First-principles data

optB88-vdW predicts that a C-for-N substitution (CN) (site 2 of 2) in beta-Ge3N4 (P63/m, hexagonal) (1 out of 16) has a net spin moment of the cell of 1 μB and a largest spin moment on one atom of 0.719 μB.

SCAN predicts that CoRuNi3Si10 (Imm2) has a density of states within about 0.4 eV of the Fermi level of 0.210 states/eV per atom.